Calculations on HfI4 adsorbed on a full inhibitor layer of acetic acid (bound by AcOH + OH* → C2H3O2* + H2O; 3.4 per nm²) on amorphous SiO2 with 4.1 OH per nm² (1.45 nm² cell, gas at 10 Pa) with transition-state theory on r2SCAN+rVV10 (remark: not checked against measurements; one patch of a glass that a learned potential made; the slab has a lower form; with estimated vibrations) yield a lg θeq for molecular adsorption at 250 °C, with no reactions considered of -0.2.
Calculations on Ru(0001) with adsorbed PH₂ with RPBE//rev-vdW-DF2 (remark: the same calculation in rev-vdW-DF2 missed its lab check) yield a formation energy ΔEf with respect to gaseous PH₃ and H₂ of -1.55 eV.
Calculations on the 180° domain wall on the (11-20) plane in wurtzite SiC (armchair inversion domain wall, biaxial strain of +4% normal to the polar axis) with LDA on r2SCAN+rVV10 geometries (remark: not checked against measurements) yield a γDW of 449.6 mJ/m² and a domain-wall sideways-motion barrier per unit area (entire wall advancing one step) of 471.2 mJ/m².
With r2SCAN+SOC, we obtain for rhombohedral Zr₃O (space group R-3c, rhombohedral) (at the r2SCAN equilibrium geometry) a G/A (ballistic) across (0001) of 0.296 ×10¹⁵ S/m², a G/A (ballistic) across (10-10) of 0.169 ×10¹⁵ S/m², a G/A (ballistic) across (11-20) of 0.168 ×10¹⁵ S/m² and a G/A (ballistic) across (10-11) of 0.186 ×10¹⁵ S/m².
Calculations on an O atom (bonded to 2 In, 1 Ga and 1 Zn at 1.97 to 2.21 Å) in amorphous In-Ga-Zn-O (In:Ga:Zn = 2:2:1) (defect-free, melt-quenched sample 2) with DFT (r2SCAN) (remark: such values missed their lab check; a learned potential made the glass) yield a C_Q(¹⁷O) of 1.82 MHz and an electric-field-gradient (EFG) asymmetry η of 0.08.
Calculations on an H atom (of a hydroxyl; nearest O at 0.967 and 2.37 Å; its O has Zn at 1.98 Å (which has 4 O), In at 2.15 Å (5 O), In at 2.31 Å (4 O)) at interstitial H (charge -1; as a hydroxyl; nearest metals Zn at 2.5 Å, In at 2.7 Å, In at 2.7 Å, Zn at 3.1 Å and In at 3.3 Å) in low-density non-crystalline InGaZnO₄ (mass density 5.24 g/cm³) with DFT (r2SCAN) (remark: such values missed their lab check, which had only other elements; a learned potential made the glass; it may ionize in a larger cell; metals trap two of the electrons, and in HSE06 such forms are almost never as stable as charge +1; includes a lasting rearrangement of the glass) yield a nuclear quadrupole coupling constant C_Q of ²H of 0.296 MHz and an electric-field-gradient (EFG) asymmetry η of 0.00.
With ωB97X-D3(BJ), we obtain for gaseous Ru(PhEt)(dmbd)⁻ (doublet, anion of: (2,3-dimethylbutadiene)(ethylbenzene)ruthenium) (remark: the ion is at best metastable) a shortest Ru–C bond length (central atom to ligand) of 2.090 Å, a maximum centre-to-ligand Ru–C distance of 2.624 Å and a PhEt-Ru-dmbd angle of 175 degrees.
With DFT (LDA), we obtain for polar orthorhombic (Pca21) Hf0.5Zr0.5O2 with Zn on 9.38% of the cation sites and compensating vacancies on 4.69% of the O sites (stress-free, one quasi-random Zr15Hf14Zn3O61 cell, single domain, axis 1 the long one and 3 along the polarization as counted from fluorite) (remark: not checked against measurements; linear only in small strains) a piezoelectric tensor component e33 of -1.13 C/m2, a piezoelectric tensor component e31 of 0.41 C/m2, a piezoelectric tensor component e32 of -1.25 C/m2, a piezoelectric tensor component e15 of 0.43 C/m2 and a piezoelectric tensor component e24 of 0.89 C/m2.
With scalar-relativistic CCSD(T), we obtain for a single gas-phase pair of neutral Cr and Se atoms (lowest potential curve found, separated-atom asymptote set to zero) (remark: not checked against measurements) an interaction energy at a separation of 0.9 Å of 175.6 eV, an interaction energy at a separation of 1 Å of 109.7 eV, an interaction energy at a separation of 1.1 Å of 69.30 eV, an interaction energy at a separation of 1.2 Å of 43.88 eV, an interaction energy at a separation of 1.3 Å of 27.40 eV and an interaction energy at a separation of 1.4 Å of 16.49 eV.
With optB88-vdW//PBE0-D3(BJ), we obtain for the gas-phase reaction Hhfac → CF3C(OH)CHCO + CF3 (Hhfac: hexafluoroacetylacetone (enol), hfac: hexafluoroacetylacetonate) (remark: not checked against measurements) an enthalpy of reaction at 298 K of 352.1 kJ mol⁻¹.
With rev-vdW-DF2//r2SCAN+rVV10, we obtain for the reaction Mg* + 2 HCl(g) + 2 NH3(g) → Mg vacancy holding 2 H + MgCl2(NH3)2(g) at a top Mg atom (originally bonded to 5 O) on bare MgO(100) (1.41 nm² cell) (remark: not checked against measurements) an overall reaction energy, normalized per atom removed of -1.18 eV.
With LAK + Boltzmann transport, we obtain for Al-terminated CsCl-type NiAl(100) with 7.6 H atoms per nm², deposited at random and annealed (mean of 2 samples, 131 Å² surface cell) (remark: the same calculation in r2SCAN missed its lab check on pure metals) a 1 - p (0 for a specular surface) of 0.466 and a surface-scattering contribution to the resistivity–thickness product per surface, thick-film limit of 5.26 μΩ cm nm.
Calculations on a Si atom (bonded to 4 O at 1.60 to 1.65 Å; 2.5 Å into the amorphous SiO2 from the Si/SiO2 interface at the channel's lower face) in a stack of Hf0.5Zr0.5O2/SiO2 on Si(001) with PBEsol ΔSCF on HSE06 geometries (remark: atoms' shifts narrowly missed their lab check; one small model of the interface; the frozen core made Si's shifts 12% too large in test molecules; includes this model's interface dipole) yield a Si 2p core-level shift with respect to the mean binding energy in the silicon interior of 2.90 eV, a Si 2p BE shift due to initial-state effects, relative to the average BE inside the Si of 1.03 eV and a Si 2p final-state shift vs. the mean BE inside the Si layer of 1.87 eV.
With HSE06 ΔSCF on r2SCAN+rVV10 geometries, we obtain for a B atom (in B2H5; bonded to 4 H and B) of the adsorbed product of the step Si-H* + B2H6 → Si-B2H5* + H2 on (2×1)-reconstructed Si(100) surface with each dimer atom capped by one H (θ = 0.85 nm⁻²) (remark: not checked against measurements; the product may have lower forms; less sure, as electrons probably drifted into a level that the hole pulls down) a ΔEB(B 1s) relative to B coordinated by 4 H and one B in B₂H₆ gas of -1.95 eV.
Calculations on the gas-phase reaction BH2(NEt2) → BH + HNEt2 with PBE0-D3(BJ) (remark: not checked against measurements; the saddle lies below the separated products) yield a ΔH‡ (298 K), one step of 432.5 kJ mol⁻¹ and a STS − S_reactants at 298 K and 1 bar, single step of 1 J/(mol K).
Calculations on the gas-phase reaction MoH2Cp2 + Si(OH)(NH2)3 → MoH2(OSi(NH2)3)Cp + CpH (second reactant: a molecular model of a silanol on nitride; surface modeled: silicon nitride) with transition-state theory with Eckart tunneling on ωB97M-V//ωB97X-D3(BJ) (remark: not checked against measurements) yield a log10 of the high-pressure-limit rate constant (cm³ molecule⁻¹ s⁻¹) at 100 °C of -39.5, a log10 of the high-pressure-limit rate constant (cm³ molecule⁻¹ s⁻¹) at 200 °C of -34.7, a log10 of the high-pressure-limit rate constant (cm³ molecule⁻¹ s⁻¹) at 300 °C of -31.5 and a log10 of the high-pressure-limit rate constant (cm³ molecule⁻¹ s⁻¹) at 400 °C of -29.3.
With r2SCAN ΔSCF on r2SCAN+rVV10 geometries, we obtain for a surface Hf atom (bonded to 6 O, and to O of the adsorbate; 3.2 Å below the adsorbate-free surface's top heavy atom; one of 3 alike) beside intact adsorbed Hf(OMe)4 on am-HfO₂ with a surface OH concentration of 6.7 per nm² (θ = 0.84 nm⁻²) (remark: its lab check passed, but had no case like this; one small patch, and a learned potential made the glass; less sure for a transition metal in a compound) a ΔEB(Hf 4f7/2) relative to the substrate line of 0.22 eV, an initial-state contribution to the Hf 4f7/2 core-level shift relative to the substrate peak of 0.17 eV and a core-hole screening contribution to the Hf 4f7/2 BE shift relative to the substrate signal of 0.05 eV.
Calculations on cubic Sn₃Y (at the r2SCAN equilibrium geometry) with LAK yield an average Fermi velocity of 11.3 ×10⁵ m/s.
With ωB97M-V/SMD//B3LYP-D4 with no outer waters, we obtain for the monocation [Cd(NO₃)(H₂O)₅]⁺ in water solution (distorted pentagonal bipyramidal, singlet, ligand bound by 2 O; ligand, in any protonation state: nitrate) a Cd IAO atomic charge of 1.60 e, a Σq_IAO over the NO₃ ligand of -0.90 e, a mean IAO partial charge on the H₂O ligands of 0.06 e and an intrinsic atomic orbital (IAO) charge of the most positive hydrogen of 0.433 e.
Calculations on gaseous SiCpMe (name: (cyclopentadienyl)(methyl)silicon) with ωB97M-V without VV10//ωB97X-D3(BJ) (remark: not checked against measurements) yield an orientationally averaged static electronic polarizability of 15.3 Å^3.
Calculations on orthorhombic AgCa (space group Cmcm, orthorhombic) (after r2SCAN structural relaxation, unit cell with a < c < b) with r2SCAN+SOC + Boltzmann transport with a constant relaxation time (remark: the same calculation in r2SCAN missed its lab check on Hall coefficients for a constant mean free path; a component's sign depends on the scattering that is assumed) yield an ordinary RH at 295 K (H ∥ a, low-field limit, negative if electron-like) of -0.825 ×10⁻¹⁰ m³/C, an ordinary low-field Hall coefficient RH for B ∥ b at 295 K (negative for electrons) of -0.536 ×10⁻¹⁰ m³/C, an ordinary Hall coefficient R0 in the low-field limit (T = 295 K, H ∥ c, negative for electrons) of -0.851 ×10⁻¹⁰ m³/C and a direction-averaged ordinary low-field Hall coefficient RH at 295 K (negative for electrons) of -0.737 ×10⁻¹⁰ m³/C.
With rev-vdW-DF2, we obtain for the transition state for diffusion of N into the Si-terminated C54-TiSi2(111) surface (axes a < b < c, the most weakly bound atom of an adsorbed layer of 4.4 N atoms/nm² (3 per cell), with the others left on the surface, between its most stable site on the surface and that up to 2.15 Å deep) (remark: the clean surface is partly reconstructed) a vibrational wavenumber of N in the frozen host (lower of two modes normal to the path) of 419 cm^-1 and a higher of the two N vibrational frequencies perpendicular to the path (host atoms fixed) of 588 cm^-1.
Calculations on an In atom (bonded to 6 O; 3.85 Å from the defect) at an O vacancy holding one H (charge +1; as H on metal; the missing O was bonded to 3 In; nearest metals In at 2.1 Å, In at 2.3 Å, In at 3.1 Å, In at 3.7 Å and In at 3.9 Å) in In₂O₃ with an amorphous structure with DFT (r2SCAN) (remark: not checked against measurements; a learned potential made the glass; includes a lasting rearrangement of the glass; without the cell's charged background, about 0.2 eV higher per unit of positive charge; with the core hole its sign may differ) yield an initial-state indium 1s core-electron binding energy minus its mean value in the film without defects of -0.16 eV and an In 1s binding energy shift without final-state effects, relative to the same atom in the absence of the defect of 0.14 eV.
Calculations on a freestanding 1.16 nm (100) film of cubic Ir (space group Fm-3m, cubic) (6 atomic planes, ordered array of 6.7 H adatoms per nm² on the upper surface, at 300 K, current flow in the [011] direction) with PBEsol + non-self-consistent spin-orbit coupling on rescaled r2SCAN geometries (remark: not checked against measurements) yield a conductance per unit width in the ballistic limit of 17.9 G₀/nm, a G_ballistic/A of 1.20 ×10¹⁵ S/m², a specific ballistic conductance (G/A) divided by its bulk value of 0.620, a conductivity ratio σ/σ_bulk assuming equal, constant relaxation times of 0.424 and a ballistic conductance ratio G/G_clean (same crystallographic direction) of 0.824.